Simulation summary

DFT (PBEsol) gives substitutional Zn on the Ag site (next to 5 Ag and 7 Au) in Ag$_5$Au$_7$ in C2/m (1 of 15 replaced) a substitution energy of -0.33 eV.
hybrid DFT (HSE06) gives a neutral S-on-Tl antisite (6-fold site) in Pd3Tl2S2 in R-3m (28-atom cell) an average DOS within approximately ±0.4 eV of the Fermi level of 0.370 states/eV per atom.
PBEsol+DMFT gives CrPd2Au in P4/mmm a largest paramagnetic-state d-shell local moment at long times of 4.303 μB and a largest instantaneous d-shell magnetic moment of 4.396 μB.
DFT (PBEsol) predicts that a neutral vacancy on the titanium sublattice in TiNbW4N6 in No. 25 (periodic cell with 48 atoms) has an average DOS within approximately ±0.4 eV of the Fermi level of 0.364 states/eV per atom.
DFT (r2SCAN) gives Ru substituting for In in AuIn2 in Fm-3m (12.5% Ru) a lattice parameter a of 6.484 Å, an average distance from the dopant site to its 4 nearest neighbors of 2.747 Å and a relative change in mean atomic volume of -3.680 %.
TM predicts that Sn2MnTe4 in C2/m has an average DOS within approximately ±0.2 eV of the Fermi level of 0.376 states/eV per atom, a spin polarisation in the vicinity of the Fermi level of 19.97 % and a maximum spin magnetic moment on a single atom of 3.673 μB.
DFT (PBEsol) gives the (110) surface of Hf4VN4 in I4/m (9.8 Å film) an average DOS within approximately ±0.2 eV of the Fermi level of 0.476 states/eV per atom.
DFT (PBEsol) predicts that substitutional Ba on the Cs site in Al$_2$Cs$_2$O$_7$Sb$_2$ in P-3m1 (1 of 6 replaced) has a substitution energy of -0.36 eV.
DFT (PBEsol) predicts that InNScTiZn in Pmmm has a mean atomic volume of 16.1 Å³ per atom.
SOGGA gives the (1 0 0) surface plane of CrN (chromium mononitride) in I4/m (film 11.2 angstroms in thickness) an electron work function of 4.41 eV.
DFT (r2SCAN) predicts that the ordered Ba$_{0.5}$Sr$_{0.5}$Al(1 1 0) surface in Cmcm (film 8.8 angstroms in thickness) has an average nearest-neighbor distance of 3.008 Å, a film thickness t from the outermost nuclear positions of 8.122 Å and a shortest interatomic distance of 2.538 Å.
DFT (PBEsol) gives the (110) surface of MnRuCoSn in F-43m (8.6 Å film) a magnetization M of 0.98 Bohr magnetons per atom.